Computed values

CsCdZn3As3 (No. 25) / OFR2 / optical absorption threshold at 10 per micron: 1.823 eV / 589 nm reflectivity: 41.85 % / n(589 nm): 4.492 / Im(ñ) at 589 nm: 0.860 / n(193 nm): 0.869 / Im(ñ) at 193 nm: 2.012